{"formula": "cubic CsRbLiInCl₆", "sg": "F-43m", "xc": "PBEsol", "volume [Å³/atom]": 26.2}
{"formula": "cubic Hf₃ScN₄", "sg": "Pm-3m", "xc": "PET-MAD-S 1.6 (machine-learned potential)", "highest zone-centre vibration of the computed cell [cm⁻¹]": 497.7, "energy of mixing from HfN and ScN in the Fm-3m structure [meV/atom]": -46.64}
{"formula": "cubic aluminum antimonide", "case": "neutral missing Al atom, supercell size: 32 atoms", "xc": "PBE", "remark": "doubtful: the moment doesn't fit the electron count, so bands are partly filled on this k-mesh", "net spin moment of the cell [μB]": 1.847, "largest spin moment on one atom [μB]": 0.246}
{"formula": "monoclinic Mg₃Zn₂O₅(100) surface", "sg": "C2/m", "case": "slab thickness = 4.4 Å", "xc": "SevenNet-0 (machine-learned potential)", "surface energy [J/m2]": 2.22}